First-principles data

[r2SCAN] CdZn₅Se₃Te₃ (P3m1): lowest optical phonon at the zone centre (negative if imaginary) = 24.01 cm⁻¹, mean lattice thermal conductivity at 300 K = 4.581 W/(m K), lattice thermal conductivity across the c axis at 300 K = 5.455 W/(m K), mean lattice thermal conductivity at 300 K with a single isotope of each element = 4.717 W/(m K)
[r2SCAN] Sn₃Pb₂Si₃ (Amm2): lowest optical phonon at the zone centre (negative if imaginary) = 23.31 cm⁻¹
[HISS] Mg₂Sc₆C (Fm-3m): lowest optical phonon at the zone centre (negative if imaginary) = 47.51 cm⁻¹
[PBEsol] Pb4ZnS4Te (Imm2): lowest optical phonon at the zone centre (negative if imaginary) = -45.16 cm⁻¹
[MACE-MPA-0 (machine-learned potential)] NaLi2N (I-4m2): lowest optical phonon at the zone centre (negative if imaginary) = 151.4 cm⁻¹
[PBEsol] Rb2Mg2PBi (P4mm): lowest optical phonon at the zone centre (negative if imaginary) = 58.56 cm⁻¹
[r2SCAN] SrSn5 (P6/mmm): lowest optical phonon at the zone centre (negative if imaginary) = 43.32 cm⁻¹
[PBEsol+D3] SrS₃ (Aea2): lowest optical phonon at the zone centre (negative if imaginary) = 47.97 cm⁻¹
[LDA] chalcopyrite CdSnAs2 (I-42d), +1.6% biaxial strain in the (110) plane, other dimensions held: lowest optical phonon at the zone centre (negative if imaginary) = 47.50 cm⁻¹
[r2SCAN] Ag₂SiS₃ (Cmc2₁): lowest optical phonon at the zone centre (negative if imaginary) = 24.24 cm⁻¹
[LDA] CsHS (P2₁/m): lowest optical phonon at the zone centre (negative if imaginary) = -156.3 cm⁻¹
[PBEsol] Zr2TiHfO8 (C222): lowest optical phonon at the zone centre (negative if imaginary) = 92.00 cm⁻¹
[EAM (force field)] CoPtCu₁₀ (C2/m), at 1.5 GPa: lowest optical phonon at the zone centre (negative if imaginary) = 89.47 cm⁻¹
[N12] MoAs (P-6m2): lowest optical phonon at the zone centre (negative if imaginary) = 295.8 cm⁻¹
[PBEsol] Ra₂YSbO₆ (Immm), on the lattice of Ra2YBiO6: lowest optical phonon at the zone centre (negative if imaginary) = 75.25 cm⁻¹, mean electronic relative permittivity = 4.456, long-wavelength refractive index (mean over directions) = 2.111
[HSE06] Ba₂FeSbO₆ (Fm-3m) (remark: not the ground state): lowest optical phonon at the zone centre (negative if imaginary) = 126.5 cm⁻¹
[PBEsol] AgCuHgPbSe₄ (I-4) (remark: metallic, and in good metals electrons carry most of the heat; the lattice part leaves out scattering by electrons, so may be too high): lowest optical phonon at the zone centre (negative if imaginary) = 30.05 cm⁻¹, mean lattice thermal conductivity at 300 K = 1.259 W/(m K), lattice thermal conductivity across the c axis at 300 K = 1.347 W/(m K), lattice thermal conductivity along the c axis at 300 K = 1.083 W/(m K), mean lattice thermal conductivity at 300 K with a single isotope of each element = 1.261 W/(m K)
[HSE12] Rb2ZnF4 (I4/mmm), on the lattice of Rb2CdF4: lowest optical phonon at the zone centre (negative if imaginary) = -52.33 cm⁻¹
[MACE-MPA-0 (machine-learned potential)] ScInN2 (C2/m): lowest optical phonon at the zone centre (negative if imaginary) = 108.9 cm⁻¹
[r2SCAN] La2Ge2Se (R-3m), at 6 GPa: lowest optical phonon at the zone centre (negative if imaginary) = 104.1 cm⁻¹
[MACE-MPA-0+D3(BJ) (machine-learned potential)] Hf₂ZrSSe₅ (Cm), +1% biaxial strain in the (001) plane: lowest optical phonon at the zone centre (negative if imaginary) = 53.67 cm⁻¹
[SevenNet-l3i5 (machine-learned potential)] Sr3Ga2SnGe (Imm2): lowest optical phonon at the zone centre (negative if imaginary) = 30.26 cm⁻¹
[r2SCAN] Fe₆ZnSi (P4/mmm), on the lattice of Fe6SnSi (remark: doubtful: it relaxed to a cell whose proportions differ from the given one's by over 8%): lowest optical phonon at the zone centre (negative if imaginary) = 133.7 cm⁻¹
[HSE06] ZrNb₄ (C2/m): lowest optical phonon at the zone centre (negative if imaginary) = -49.73 cm⁻¹
[PET-MAD-S 1.6 (machine-learned potential)] Ag2ZnPbTe4 (I-42m): lowest optical phonon at the zone centre (negative if imaginary) = 39.70 cm⁻¹
[MACE-MPA-0 (machine-learned potential)] K2ScRuO6 (Amm2): lowest optical phonon at the zone centre (negative if imaginary) = 67.50 cm⁻¹
[SevenNet-0+D3(BJ) (machine-learned potential)] Pb3SrNb2O9 (P-3m1), on the lattice of Ba3SrNb2O9: lowest optical phonon at the zone centre (negative if imaginary) = -165.0 cm⁻¹
[PBEsol] LuTiNO₂ (I2₁2₁2₁): lowest optical phonon at the zone centre (negative if imaginary) = -42.59 cm⁻¹, mean electronic relative permittivity = 8.042, long-wavelength refractive index (mean over directions) = 2.836
[HSE06] Ti₂N (P6₃/mmc): lowest optical phonon at the zone centre (negative if imaginary) = -84.91 cm⁻¹
[r2SCAN] RbCdGaBr₆ (P312), on the lattice of RbCdInBr6: lowest optical phonon at the zone centre (negative if imaginary) = 36.32 cm⁻¹, mean electronic relative permittivity = 3.035, long-wavelength refractive index (mean over directions) = 1.742, birefringence (extraordinary less ordinary index) = -0.175
[PET-OMAD-S (machine-learned potential)] In₃GaP₃Bi (Pmm2) (remark: metallic, and in good metals electrons carry most of the heat; the lattice part leaves out scattering by electrons, so may be too high): lowest optical phonon at the zone centre (negative if imaginary) = 31.36 cm⁻¹, mean lattice thermal conductivity at 300 K = 3.441 W/(m K), mean lattice thermal conductivity at 300 K with a single isotope of each element = 3.465 W/(m K)
[LDA] TiSi (P4/mmm), on the lattice of TiAl: lowest optical phonon at the zone centre (negative if imaginary) = 165.5 cm⁻¹